CaScHf3N5 in C2/m, (71-1) surface
functional: r2SCAN meta-GGA
γ_surf: 1.44 J/m2